1. an interstitial H2 molecule in amorphous In-Zn oxide (In:Zn = 1:2): r2SCAN (remark: a learned potential made the glass; not checked against measurements) SD of min. single-hop barrier over void-adjacent sites (H2 → metal-bound H + OH, charge 0) 0.10 eV, spread (1σ) over sites adjacent to voids in the lowest barrier for an elementary H2 diffusion step at charge 0 0.25 eV